Within optB88-vdW, Pd₂CuIn in I4/mmm is found to have a density of states within about 0.4 eV of the Fermi energy of 0.278 states/eV per atom.

Hf₂ZrTe₃S₂Se in Cm was studied in HSE06+D3(BJ), where its density of states within about 0.4 eV of the Fermi energy equals 0.132 states/eV per atom and its mixing energy relative to Hf₂ZrS₅Se and Hf₂ZrTe₅Se in the Cm structure equals 20.76 meV per atom.

Pt₂SSe₃ in P-3m1 was studied in DFT-LDA (remark: doubtful: it relaxed to a cell whose proportions differ from the given one's by over 8%), where its density of states within about 0.4 eV of the Fermi energy equals 0.269 states/eV per atom.

Within HSE06 hybrid DFT, Ti₆CN₅ in R32 is found to have a density of states within about 0.4 eV of the Fermi energy of 0.302 states/eV per atom, a spin polarization near EF of 77.29 % and a maximum local spin moment of 0.585 Bohr magnetons.

CaMg5Ge2O2 in Imm2 was studied in SG4, where its density of states within about 0.4 eV of the Fermi energy equals 0.112 states/eV per atom.

Within DFT (PBEsol), V₈SiGe₃ in P422 is found to have a density of states within about 0.4 eV of the Fermi energy of 0.968 states/eV per atom, a GH of 90.90 GPa, a modulus of elasticity (Hill average) of 234.9 GPa, a single-crystal elastic constant C11 of 292.8 GPa, a single-crystal elastic constant C12 of 159.2 GPa and a single-crystal elastic constant C13 of 117.9 GPa.

Within HSEsol, Ti₄MgCd in Cmmm (remark: doubtful: the average over energy may be far from the value at the Fermi level itself, and can even change the other way) is found to have a density of states within about 0.4 eV of the Fermi energy of 0.401 states/eV per atom.

Within r²SCAN+rVV10, HfSi₆C₂Ge₅ in R3m is found to have a density of states within about 0.4 eV of the Fermi energy of 0.116 states/eV per atom.

Within HSE06 hybrid DFT, YRh₂Ga₂ in Fmmm is found to have a density of states within about 0.4 eV of the Fermi energy of 0.384 states/eV per atom.

Within HSE03, Sc₆As₂PSe₃ in C2/m is found to have a density of states within about 0.4 eV of the Fermi energy of 0.343 states/eV per atom.

YTi₂Ir₂ in Fmmm was studied in WC, where its density of states within about 0.4 eV of the Fermi energy equals 0.892 states/eV per atom.

Within rMS-RPBEl, Cu₃Ga in Pm-3m is found to have a density of states within about 0.4 eV of the Fermi energy of 0.294 states/eV per atom.

Within DFT (PBEsol), A15 W₃Si is found to have a density of states within about 0.4 eV of the Fermi energy of 0.420 states/eV per atom and a maximum zone-centre phonon frequency ω_max of the modelled cell of 327.9 cm-1.

Ge₄Sn₂SiC in Pm was studied in r2SCAN meta-GGA, where its density of states within about 0.4 eV of the Fermi energy equals 0.184 states/eV per atom, its maximum zone-centre phonon frequency ω_max of the modelled cell equals 520.3 cm-1 and its mixing energy relative to Ge₄Si₃C and Ge₄Sn₃C in the Pm structure equals 85.09 meV per atom.

Within DFT-LDA, Mg5CdZn4Sn2 in I4/mmm is found to have a density of states within about 0.4 eV of the Fermi energy of 0.337 states/eV per atom.

ScNi₂Si₂ in I4/mmm (lattice fixed to that of EuNi₂Si₂) was studied in PBEsol+SOC, where its density of states within about 0.4 eV of the Fermi energy equals 0.691 states/eV per atom.

MgMnNi4Au2N2 in I4/mmm was studied in DFT (PBEsol) (remark: not the ground state), where its density of states within about 0.4 eV of the Fermi energy equals 0.606 states/eV per atom, its spin polarization near EF equals -11.03 %, its GH equals 72.85 GPa, its modulus of elasticity (Hill average) equals 194.3 GPa, its maximum zone-centre phonon frequency ω_max of the modelled cell equals 626.0 cm-1 and its maximum local spin moment equals 2.782 Bohr magnetons.

Within AM05, Zr6AlGa2N3 in C2/m is found to have a density of states within about 0.4 eV of the Fermi energy of 0.376 states/eV per atom.

Within r²SCAN+D3(BJ), V4ZrS5Se5 in P3m1 is found to have a density of states within about 0.4 eV of the Fermi energy of 0.525 states/eV per atom, a spin polarization near EF of 80.62 % and a maximum local spin moment of 1.270 Bohr magnetons.

Ca₂Au₂Ag₂Si₃Ge in C2 was studied in DFT-LDA, where its density of states within about 0.4 eV of the Fermi energy equals 0.290 states/eV per atom.

Fe₂AlGaGe₂ in P4mm was studied in HSE06 hybrid DFT, where its density of states within about 0.4 eV of the Fermi energy equals 0.307 states/eV per atom and its mixing energy relative to FeAlGe and FeGaGe in the P4/nmm structure equals -3.097 meV per atom.

BaCuSn₂Ge in I4mm was studied in TM, where its density of states within about 0.4 eV of the Fermi energy equals 0.264 states/eV per atom and its mixing energy relative to BaCuSn₃ and BaCuGe₃ in the I4mm structure equals 4.962 meV per atom.

Within rVV10, Pt₃SSe₅ in R3 is found to have a density of states within about 0.4 eV of the Fermi energy of 0.259 states/eV per atom.

Within r2SCAN meta-GGA, Ta₂CoRh₃ in P-1 is found to have a density of states within about 0.4 eV of the Fermi energy of 0.622 states/eV per atom, a maximum zone-centre phonon frequency ω_max of the modelled cell of 237.1 cm-1 and a mixing energy relative to TaRh₂ and TaCo₂ in the C2/m structure of 37.92 meV per atom.